First-principles data

vacant O site in a stack of (010)-oriented monoclinic HfO$_{2}$ between TiN(001) contacts with 3.7×10¹⁴ more O atoms per cm², distance to the outermost electrode plane 4.3 Å, interface 1, in HfO$_{2}$ (monoclinic), coordination 4 Hf, sheet density 9.4×10¹³ cm⁻²; LAK (remark: one site in one model); number of Bader electrons that the electrode gains from the defect 1.03